Formula & Space group & Case & Method & Remark & Result \\
\hline
hexagonal YCuIn & P-62m, No. 189 & relaxed using the r2SCAN functional & HSE06 + Boltzmann transport with a constant mean free path & the same calculation in r2SCAN missed its lab check; so anisotropic that a polycrystal's value can lie far from the mean & ordinary RH at 295 K (H ∥ a, low-field limit, negative if electron-like) 2.07 ×10⁻¹⁰ m³/C; low-field ordinary Hall coefficient RH at 295 K for B ∥ c 15.2 ×10⁻¹⁰ m³/C; ordinary ⟨RH⟩ (295 K, B → 0, orientation average) 6.44 ×10⁻¹⁰ m³/C \\
half-Heusler ZrNiBi & - & relaxed using the r2SCAN functional & DFT (r2SCAN) & - & resistivity–mean free path product, constant-λ approximation 12.9 ×10⁻¹⁶ Ω m² \\
one Au atom on free-standing pristine monolayer 1T-HfS2 & - & where it lands, in a periodic sheet of 48 atoms & r2SCAN+rVV10 & the spin state depends on the k-mesh & HOMO level, with the atom-side vacuum level as zero -5.05 eV; bottom empty electronic level, measured from the vacuum level on the side where the atom sits -4.92 eV \\
HCl attack on Ga(OH)2(H2O)–OIn(OH)2(H2O) with rupture of the Ga–O bond in aqueous solution (molecular model of indium, gallium, zinc or tin oxides such as IGZO or ITO) & - & 3 extra explicit H2O, [preassociated etchant] = 1 M, via initial coordination of the entering group to the metal & r2SCAN-D4/SMD//B3LYP-D4 & this method missed its lab check; includes the metal's uptake of water; the metal may hold too few waters; forms with a further bridge, which can be much lower, were left out & Gibbs free energy of the reactant complex relative to the separated reactants at 25 °C -93.3 kJ mol⁻¹; intermediate free energy referenced to the free reactants (bond not yet broken, entering group other than water bonded to the metal, 25 °C) -79.5 kJ mol⁻¹; Gibbs free energy of the product complex relative to the separated reactants at 25 °C -66.3 kJ mol⁻¹ \\
cubic platinum (Pt) & Fm-3m, No. 225 & freestanding 0.58-nm-diameter nanowire oriented along the [111] direction, 12 atoms per unit cell, T = 300 K, transport along the wire axis & DFT (PBEsol) & not checked against measurements; its moments gain little, and may vanish with more k-points & G_ball (ΔEF = -0.2 eV) 5.31 G₀; G_ball (ΔEF = -0.1 eV) 5.37 G₀; G_ball (ΔEF = +0.1 eV) 4.53 G₀; G_ball (ΔEF = +0.2 eV) 4.73 G₀ \\
ZB ZnO containing 16.7% strontium (cation basis) & - & zero external stress, random alloy modelled by one Zn40Sr8O48 SQS & r2SCAN+rVV10 & - & mean atomic charge of Zn from Bader analysis 1.26 e; mean atomic charge of Sr from Bader analysis 1.54 e; mean atomic charge of O from Bader analysis -1.31 e \\
reaction 16/3 Al3Sc(s) + [Sc(N(CH3)2)3]2(g) → 4 Al4C3(s) + 4/3 ScH2(s) + 6 ScN(s) + 50/3 H2(g) & - & - & r2SCAN+rVV10//rev-vdW-DF2 & this method missed its lab check, putting depositions too far uphill & E_elec(products) − E_elec(reactants) -14.55 eV; free energy change of the reaction at 200 °C, 1 bar of each gas -26.09 eV; free energy change of the reaction at 300 °C, 1 bar of each gas -27.64 eV; free energy change of the reaction at 400 °C, 1 bar of each gas -29.25 eV \\
[Sc(C2H5NO2)(OH)(H2O)4]²⁺ dissolved in water & - & pentagonal bipyramidal, singlet, ligand bound by 2 carboxyl O, protonated at amine N; ligand, in any protonation state: glycinate & ωB97M-V/SMD//B3LYP-D4 with no outer waters & - & HOMO eigenvalue -11.045 eV; lowest virtual orbital energy εL (possibly a diffuse state) 0.383 eV; solvation energy from a continuum solvent model -892.3 kJ mol⁻¹; total dipole moment (COM origin) 14.50 D \\
OH-terminated amorphous HfO2 (6.7 OH nm⁻²) & - & reaction Hf(NMe2)4 → HfC8H24N4(H)* (in which the surface's O-H bond parts, with what it took from the surface in brackets; Hf(NMe2)4 = tetrakis(dimethylamido)hafnium) at a full inhibitor layer of 3-hexyne (bound by hexyne + H* → C6H11*; 2.5 per nm²), 1.19 nm² supercell & optB88-vdW//r2SCAN+rVV10 & not checked against measurements; one patch of a glass that a learned potential made & apparent activation energy relative to the separated reactants 0.08 eV; surface reaction barrier starting from the adsorbed state 1.09 eV; ΔE‡ shift of the TS level by the inhibitor (inhibited − uninhibited, best site on each) 2.35 eV \\
complexation equilibrium [Zr(OH)4(H2O)2] + H⁺ + Cl⁻ ⇌ [ZrCl(OH)3(H2O)2] + H2O in aqueous medium & - & - & PBE0-D3(BJ)/SMD//B3LYP-D4 with 12 explicit outer waters & not checked against measurements, and ωB97M-V/SMD's mean absolute error on binding constants is 1.8 log units & logarithmic equilibrium constant log K at 25 °C 1.6 \\
antiphase boundary on (0 1 1) with displacement vector 1/2[1 0 0] in fluorite AuAl2 & - & - & RPBE & not checked against measurements & antiphase boundary energy 0.570 J/m^2 \\
diamond (100) surface, initially bare with (2×1) symmetric dimers, with 23.7 × 10¹⁴ F atoms/cm² adsorbed & - & reaction HF(g) → F(surface) + 1/2 H2(g), 1.01 nm² surface cell & RPBE//r2SCAN+rVV10 & r2SCAN+rVV10 missed its lab check on metals; a rebuilt layer, which a real surface needn't reach; r2SCAN+rVV10's magnetism here may be an artefact & mean reaction energy between zero coverage and this coverage 0.01 eV \\
Si(100)-(2×1), with one H on each dimer atom & - & etch step (*Si)2(*SiH)SiH + HCl(g) → (*Si)2SiHCl + *SiH2 (HCl breaking the Si-Si dimer bond; biaxially strained by +2%), 1.23 nm² cell & rev-vdW-DF2//r2SCAN+rVV10 & r2SCAN+rVV10 missed its lab check on barriers & E_act (adsorbed reactants → TS) 1.19 eV; ETS (relative to separated reactants) 1.05 eV; energy barrier for the reverse reaction 2.00 eV; effective barrier (largest energy rise from an earlier to a later state along the pathway) 1.19 eV \\
aqueous cleavage of the Si-O bond of Si(CH2SiH3)(OH)2-OSiH3 (a cluster model of a low-k film or a silane's monolayer) by water & - & 3 additional explicit water molecules, pure water, associative mechanism & LC-ωPBE-D3(BJ)/SMD//B3LYP-D4 & this method missed its lab check & Gibbs free energy of the reactant complex relative to the separated reactants at 25 °C 14.3 kJ mol⁻¹; free energy of the adduct intermediate relative to the isolated reactants at 25 °C 102.1 kJ mol⁻¹; Gibbs free energy of the product complex relative to the separated reactants at 25 °C 29.5 kJ mol⁻¹ \\
amorphous Al2O3 surface with 7.2 OH groups per nm² & - & band of the umbrella of CH3 bonded to Si (3 modes per cell) at the reacting site after the step O-H* + SiMe3(NMe2) → O-SiMe3* + HNMe2, cell area 1.1 nm² & r2SCAN+rVV10 & such values missed their lab check in r2SCAN+rVV10; one small patch, and a learned potential made the glass; the product may have lower forms & mean harmonic wavenumber weighted by IR intensity 1251 cm-1; ω_harm (D in place of H) 995 cm-1 \\
a-Si:H (10% H, H12Si108 cell) & - & reaction Si-H + H2O → Si-OH + H2 of one molecule with one Si-H bond, at one 1.5 Å bond picked as typical, with the attacked Si bonded to 2 H and 2 Si, and the leaving H to 1 Si & rev-vdW-DF2 on r2SCAN+rVV10 geometries & barely checked against measurements; a learned potential made the glass; probably about 0.2 eV too low, to judge by coupled cluster on molecules & activation energy Ea from the lowest-energy pre-reaction state at the bond 1.24 eV \\
the reaction Al(acac)Cl2* → AlCl2* + acac* on Al/Sc-terminated Al3Sc(111) & - & acac: acetylacetonate & harmonic transition-state theory on r2SCAN+rVV10//rev-vdW-DF2 & the same calculation in rev-vdW-DF2 missed its lab check on barriers & log10(kf/s⁻¹) at 200 °C 5.7; log10(kf/s⁻¹) at 300 °C 7.2; log10(kf/s⁻¹) at 400 °C 8.2; 300 °C reverse rate constant per site at unit coverages, log10(k/s⁻¹) 9.4; log10 of the reactive sticking probability at 300 °C 0.0 \\
amorphous oxide of In and Zn in the atomic ratio 1:2 & - & O atom (bonded to 1 In and 3 Zn; 3.21 Å from the defect) at an O vacancy holding one H (charge +1; as H on metal; the missing O was bonded to 1 In and 2 Zn; nearest metals Zn at 1.9 Å, In at 2.0 Å, Zn at 2.0 Å, In at 3.2 Å and Zn at 3.3 Å) & LAK on r2SCAN geometries & such values missed their lab check; a learned potential made the glass & C_Q(¹⁷O) -2.42 MHz \\
CsCl-type CaCd & - & relaxed using the r2SCAN functional & r2SCAN + SOC + Boltzmann transport with a constant mean free path & the same calculation in r2SCAN missed its lab check & normal Hall coefficient at 295 K (low field, negative for n-type conduction) 0.441 ×10⁻¹⁰ m³/C \\
hexagonal gallium nitride & - & Ga-site Pd, total magnetic moment 2 μB for q = +1 and 3 μB for q = 0 & DFT (r2SCAN) & the carrier changes its orbital on the way; such barriers missed their lab check, and real ones can be far lower & classical electron capture barrier at charge +1 from the configuration coordinate diagram 1.31 eV; Marcus barrier for conduction-band electron capture by the +1 charge state 1.99 eV; Marcus barrier for hole capture in charge state 0 0.01 eV \\
amorphous oxide of Ga and Zn in the atomic ratio 5:1 & - & O atom (bonded to 3 Ga; 3.76 Å from the defect) at an O vacancy holding two H (charge +2; as one H on metal and a hydroxyl; the missing O was bonded to 2 Ga and 2 Zn; nearest metals Ga at 1.8 Å, Zn at 2.2 Å, Ga at 2.3 Å, Zn at 2.5 Å and Ga at 3.2 Å) & DFT (r2SCAN) & not checked against measurements; a learned potential made the glass; without the cell's charged background, about 0.2 eV higher per unit of positive charge; with the core hole its sign may differ & initial-state contribution to the O 1s binding energy shift from the average over O atoms in the defect-free film -0.13 eV; O 1s binding energy shift in the initial-state approximation, relative to the same atom without the defect 0.17 eV \\
Bi-doped Si3Ge (P-4m2, 0.694% of Si sites substituted, 2.5×10²⁰ cm⁻³) & - & ordered alloy, periodic array of neutral dopants, site beside 2 Si and 2 Ge, at the undoped r2SCAN lattice, site symmetry mm2, no spin-orbit coupling & LAK on r2SCAN geometries & not checked against measurements; another form is close in energy, and other methods may prefer it & dopant scattering strength for electrons 0.18 eV from the band edge at scattering vector 0.38 Å⁻¹, as rms matrix element times cell volume 110 eV Å³ \\
Br atom loss from gaseous ZrBr3 to form ZrBr2 & - & - & r2SCAN-D4//ωB97X-D3(BJ) & not checked against measurements & ΔE_diss(0 K) 4.62 eV \\
NiSi2 & Fm-3m & free-standing 1.86 nm thick (111) film, 18 atomic layers, both faces Si-terminated and cut 0.78 Å above the next Ni layer, 300 K, current along [1-21] & DFT (r2SCAN) & not checked against measurements & ballistic conductance per unit width 11.6 G₀/nm; ballistic conductance per unit cross-sectional area 0.480 ×10¹⁵ S/m²; specific ballistic conductance (G/A) divided by its bulk value 0.840; conductivity relative to bulk at the same constant relaxation time 0.675 \\
gaseous Co(MeCp)H & - & name: hydrido(methylcyclopentadienyl)cobalt & r2SCAN-D4//ωB97X-D3(BJ) & the doublet is spin-contaminated, so the true gap may differ much & electronic energy of the doublet relative to the quartet 0.35 eV \\
dissociation of SiCl3I* into SiCl2I* and Cl* on the Si-terminated HfSi(210) surface (lattice parameters b < c < a) & - & - & r2SCAN+rVV10//rev-vdW-DF2 & not checked against measurements; an adsorbate has partly split & ΔE of reaction with adsorbates at infinite separation -1.07 eV \\
Si0.5Ge0.5(100)-(2×1), with one H on each dimer atom, then modified (added HF: 2.4 per nm²) & - & recoil ejection of SiF3 from the surface, kick along the outward normal to the group SiF3 as a whole, which has 1 Si-Ge bond to the surface and whose Si lies 1.01 Å below the highest atom, 1.22 nm² cell at 0 K, one trajectory after a recoil of 4.088 eV & r2SCAN molecular dynamics & - & m(SiF3) within the atomic spheres at t = 17.8 fs 0.00 μB; m(SiF3) within the atomic spheres at t = 37.3 fs 0.00 μB; m(SiF3) within the atomic spheres at t = 59.8 fs 0.00 μB; m(SiF3) within the atomic spheres at t = 89.8 fs 0.00 μB; m(SiF3) within the atomic spheres at t = 131.8 fs 0.39 μB \\
cubic rhodium aluminide (RhAl) & Pm-3m, No. 221 & V_Rh–H complex & DFT (r2SCAN) & not checked against measurements & log₁₀ cv for 50% H trapping at 100 °C (cv in vacancies per host atom) -11.9; log₁₀ cv for 50% H trapping at 400 °C (cv in vacancies per host atom) -6.6; log₁₀ cv for 50% H trapping at 800 °C (cv in vacancies per host atom) -4.2 \\
wurtzite AlN with Zn on 12.5% of the cation sites and Ge on 12.5% of the cation sites & - & stress-free, one quasi-random Al36Zn6Ge6N48 cell & DFT (r2SCAN) & the same calculation in r2SCAN+rVV10 missed its lab check & electromechanical coupling coefficient k_t² 4.0 % \\
hcp cobalt & - & He_i migration, path: the lowest for long-range travel & DFT (PBEsol) & a rival form or path lies close; the same calculation in RPBE missed its lab check & lowest principal value of the elastic dipole difference, saddle point minus orientation-averaged ground state (positive = expansive) -1.9 eV; intermediate principal component of the activation elastic dipole, saddle point minus orientation-averaged ground state (positive if it expands the crystal) 0.3 eV; maximum eigenvalue of the elastic dipole difference P_saddle − ⟨Pgs⟩, with ⟨ ⟩ the average over orientations (positive = expansive) 4.4 eV \\
H_i in amorphous InGaZnO4 generated with a cooling rate of 270 K/ps & - & total charge +1, hydroxyl with metal–O distances 2.02 Å (Ga), 2.07 Å (Zn), 2.23 Å (In), H lying 2.02 Å from the nearest other O & DFT (r2SCAN) & a learned potential made the glass; this method's wavenumbers just missed their lab check & ω(O-H), harmonic stretch 3576 cm-1; r(O–H) 0.974 Å; H Bader charge 0.61 e \\
a-SiO2 with Si-CH3 species at an areal density of 4.1 nm⁻² & - & etch step (*O)2Si(CH3)2 + HF(g) + NH3(g) → (*O)SiF(CH3)2 + *OH + NH3(g) (HF breaking the Si-O back bond, with NH3 as the proton's relay), at the silicon atom that originally has 1.64 and 1.65 Å Si-O bonds and 1.84 and 1.85 Å Si-C bonds, losing the 1.64 Å bond, 1.45 nm² per cell & r2SCAN+rVV10 & one patch of a glass that a learned potential made; one site of one small amorphous model & slab valence band maximum (VBM) including surface states, relative to vacuum, before reaction -7.25 eV; E_LUMO (slab, before reaction, vs. vacuum) -1.11 eV \\